Computed values

Compound	Space group	Case	Theory	Remark	Result
amorphous InGaZnO_x (In/Ga/Zn molar ratio 5/1/3)	-	In atom (bonded to 6 O; to 5 O without the defect; 2.70 Å from the defect) at interstitial H (charge -1; as a hydroxyl; nearest metals Zn at 2.4 Å, Zn at 2.5 Å, In at 2.7 Å, In at 3.0 Å and Zn at 3.1 Å)	r2SCAN meta-GGA	such values missed their lab check, which had only other elements; a learned potential made the glass; it may ionize in a larger cell; metals trap two of the electrons, and in HSE06 such forms are almost never as stable as charge +1	¹¹⁵In quadrupole coupling C_Q (eQV_zz/h) -110 MHz; quadrupolar asymmetry parameter η_Q 0.72
an O vacancy with added F near the interface of amorphous HfO2 on amorphous Al2O3	-	0.9 Å into the amorphous Al2O3 from interface 1	r2SCAN meta-GGA	one site in one model; shallow levels aren't counted	stable charge state q for any E_F in the a-HfO2 gap 1 e
amorphous InGaZnO_x (In/Ga/Zn molar ratio 1/3/6)	-	O atom (neighbours Ga at 1.84 Å (which has 4 O), Zn at 1.87 Å (4 O), Ga at 1.93 Å (3 O); 2.63 Å from the defect) at an O vacancy holding one H (charge -1; as H on metal; the missing O was bonded to 2 Ga and 2 Zn; nearest metals Zn at 1.8 Å, Zn at 2.2 Å, Ga at 2.7 Å, Ga at 3.1 Å and Ga at 3.4 Å)	LAK on r²SCAN geometries	such values missed their lab check; a learned potential made the glass; it may ionize in a larger cell; metals trap two of the electrons, and in HSE06 such forms are almost never as stable as charge +1	nuclear quadrupole coupling constant C_Q of ¹⁷O 3.93 MHz; quadrupolar asymmetry parameter η_Q 0.62
amorphous InGaZnO_x (In/Ga/Zn molar ratio 2/1/1)	-	In atom (neighbours O at 2.05, 2.09, 2.12, 2.19 and 2.34 Å; nearest metal Ga at 2.95 Å; 2.66 Å from the defect) at an O vacancy (charge +1; the missing O was bonded to 2 In, 1 Ga and 1 Zn; nearest metals Ga at 2.2 Å, Zn at 2.2 Å, In at 2.4 Å, In at 2.7 Å and In at 3.2 Å)	r2SCAN meta-GGA	not checked against measurements; a learned potential made the glass; this method's Ga and In couplings were 30 to 70% too small in two measured radicals; the isotropic part lacks core polarization; this form is never the stable one in HSE06	¹¹⁵In hyperfine tensor average (A_xx + A_yy + A_zz)/3 291 MHz; smallest-magnitude eigenvalue of the In-115 hyperfine matrix 275 MHz; middle eigenvalue of the In-115 hyperfine matrix (ordered by magnitude) 279 MHz; largest-magnitude principal value of the ¹¹⁵In hyperfine tensor 320 MHz
Cl2 adsorbed on amorphous Al2O3 with 7.2 F per nm²	-	coverage 0.90 per nm², intact	rev-vdW-DF2//r²SCAN+rVV10	not checked against measurements; one small patch, and a learned potential made the glass; the surface is metastable, as it has a lower form	electronic adsorption energy ΔE_ads, exothermic negative -0.45 eV
amorphous porous organosilicate (SiCOH) with a 2:3 molar ratio of methyl groups to silicon (Si27C18O45H54 structural model)	-	reaction Si-O + CH3OH → Si-OCH3 + H-O of one molecule with one Si-O bond, one site selected for low final-state energy, d(Si–O) = 1.63 Å, ∠Si–O–Si = 138°, attacked Si with 3 O and 1 C neighbors, leaving O with 2 Si	PBE0-D3(BJ) on r²SCAN+rVV10 geometries	the same calculation in r2SCAN+rVV10 missed its lab check on reaction energies; the glass is a bond-switching model	overall reaction energy from the free gas molecule and guest-free glass to the product (negative if downhill) -0.45 eV
clean Ge(001)-(2×1)	-	reaction PH3(g) → PH2* + H* (dissociative adsorption; PH2 goes to the B atom and H to the Ge atom) at the two atoms of one dimer (bare Ge and bare B), surface cell area 2.56 nm²	r²SCAN+rVV10	-	ΔZPE‡ (transition state minus adsorbed state) -0.15 eV; ZPE correction to the apparent activation barrier, measured from the separated reactants -0.02 eV; zero-point vibrational contribution to ΔE_ads in the pre-reaction state 0.13 eV; zero-point vibrational energy (ZPVE) correction to the reaction energy of the product relative to the separated reactants 0.05 eV
amorphous In-Zn-O with In:Zn = 1:1	-	Zn atom (bonded to 4 O at 1.89 to 2.00 Å), no defects, quench #7	HSE06 on r²SCAN geometries	such values missed their lab check; a learned potential made the glass	nuclear quadrupole coupling constant C_Q of ⁶⁷Zn -23.1 MHz
Ti5Si3	P63/mcm	N trapped at a vacancy of Si, N next to 4 Ti, including the vacancy's formation, N taken from N2 gas, removed Si referred to the pure element	r2SCAN meta-GGA	not checked against measurements; a site further from the vacancy may bind it more	E_sol (no ZPE) 1.13 eV; zero-point-corrected energy of solution ΔE_sol 1.10 eV
α-quartz SiO2(10-10) with 7.6 vicinal silanols per nm²	-	etch step (*O)3SiF + HF(g) + HF(g) → (*O)2SiF2 + *OH + HF(g) (HF breaking the Si-O back bond, with a second HF as the proton's relay), 1.31 nm² cell	HSE06-D3(BJ)//r²SCAN+rVV10 with a CCSD(T) cluster correction	not checked against measurements; the reference surface relaxed to a lower form	ΔE_ads of the co-adsorbed reactant pair (negative if favorable) -1.20 eV; energy of reaction for infinitely separated reactants and products 0.21 eV; energy of reaction from infinitely separated reactants to surface-bound products prior to desorption -0.01 eV
bilayer of a-Al2O3 on top of a-InGa3Zn2O8	-	Al atom (bonded to 4 O at 1.73 to 1.80 Å; 3.4 Å from the defect's centre; 2.3 Å into the amorphous Al2O3 from the interface) at an O vacancy (charge +2; 1.2 Å into the amorphous Al2O3 from the interface) in a stack	HSE06 ΔSCF	atoms' shifts narrowly missed their lab check; one small model of the interface; includes a wider rearrangement of the stack; atoms move off their sites; the frozen core made Al's shifts 12% off in test molecules	Al 2p core-level shift relative to the same atom in the defect-free structure 0.97 eV
monoclinic zirconia	-	gallium–vacancy complex (Ga_Zr–V_O), charge +2, spin 1/2, on the O site with 3 Zr at a mean 2.09 Å, about C1 symmetry, nucleus: Ga with 5 O at 1.92 to 2.03 Å, part of the defect, 1.97 Å from the atom with the most spin	DD-PBE0 on HSE06 geometries	-	Voronoi spin population of the atom -0.009 electrons